Calculated properties

With r²SCAN+rVV10, we obtain for triclinic C<sub>6</sub>H<sub>8</sub>Na<sub>2</sub>O<sub>11</sub>S<sub>2</sub> (#2) an elastic constant (C24) of 7.4 GPa, an elastic constant (C25) of -5.1 GPa, an elastic constant (C26) of 9.1 GPa, an elastic constant (C34) of -7.5 GPa, an elastic constant (C35) of -5.3 GPa and an elastic constant (C36) of 2.1 GPa.
With r²SCAN+rVV10, we obtain for orthorhombic La<sub>3</sub>AsTe<sub>2</sub> (#71) a width of hyperbolic range of 0.00 eV and a mean interband ε2 from 800 to 2500 nm of 4.5.
Calculations on cubic RuMnZr<sub>2</sub> (#225) with DFT-r2SCAN yield an interband ε2 (0.5 eV) of 37, an interband ε2 (0.75 eV) of 38, an interband ε2 (1 eV) of 32, an interband ε2 (1.25 eV) of 22, an interband ε2 (1.5 eV) of 20 and an interband ε2 (2 eV) of 19.
With DFT-r2SCAN, we obtain for tetragonal Pt<sub>4</sub>NiCo<sub>3</sub> (#139) a width of hyperbolic range of 0.00 eV and a mean interband ε2 from 800 to 2500 nm of 36.